| crystal | symmetry | system | theory | remark | formation energy [eV per atom] |
|---|---|---|---|---|---|
| intermetallic TiAu₂ | I4/mmm | - | RPA@r2SCAN | doubtful: it includes the strain energy of another functional's geometry | -0.44 |
| Cd₄MgHgSe₄Te₂ | Pmm2 | 1/1 SL | DFT (PBEsol) | - | -0.53 |
| intermetallic LaYMgAl | P4mm | - | HSE06 hybrid DFT | doubtful: it includes the strain energy of another functional's geometry | -0.33 |
| intermetallic Ta₂W | P4/mmm | - | HSE06 hybrid DFT | - | -0.07 |
| intermetallic Ti₆AlSn | P6̄m2 | 1/1 SL | DFT (PBEsol) | - | -0.31 |
| Ni3Pd3Cd2 | P-3m1 | 2 + 2 superlattice | MACE-MPA-0 (machine-learned potential) | - | -0.06 |
| vanadium chromium boride (VCrB₂) | Amm2 | 3/3 SL | PET-OMat-S (machine-learned potential) | - | -0.69 |
| gold difluoride (AuF₂) | Immm | - | rev-vdW-DF2 | - | -0.82 |